Computed values

* ScHfPt$_4$Al$_2$ in P-6m2, Nb$_{Hf}$ defect, 1 of 4 replaced: PBEsol density of states N(E) averaged over approximately E$_F$ ± 0.4 eV 0.495 states/eV per atom